Simulation summary

Crystal & System & Method & Remark & ¹⁷O quadrupolar coupling constant C_Q [MHz] & η$_{Q}$ \\
\hline
indium zinc oxide (amorphous, 2 In per 1 Zn) & O atom (bonded to 1 In and 3 Zn; 3.19 Å from the defect) at interstitial H (charge -1; as a hydroxyl; nearest metals In at 2.4 Å, In at 2.6 Å, Zn at 2.7 Å, Zn at 2.7 Å and In at 2.8 Å) & r2SCAN & such values missed their lab check; a learned potential made the glass; it may ionize in a larger cell; metals trap two of the electrons, and in HSE06 such forms are almost never as stable as charge +1 & 1.40 & 0.81 \\
gallium zinc oxide (amorphous, 1 Ga per 1 Zn) & O atom (bonded to 1 Ga and 3 Zn; to 4 Zn without the defect; 3.03 Å from the defect) at an O vacancy (charge +2; the missing O was bonded to 2 Ga and 1 Zn; nearest metals Zn at 2.5 Å, Ga at 2.9 Å, Ga at 2.9 Å, Zn at 2.9 Å and Ga at 3.1 Å) & r2SCAN & such values missed their lab check; a learned potential made the glass; includes a lasting rearrangement of the glass & 3.37 & 0.32 \\